| Crystal | Symmetry | Method | Cell volume per atom [Å3/atom] |
|---|---|---|---|
| orthorhombic Rb₃Tl₄Br₇ | Cmmm, No. 65 | r²SCAN+rVV10 | 32.1 |
| rhombohedral Zn₂BeFeSi₂O₈ | R3, No. 146 | r²SCAN+U | 11.5 |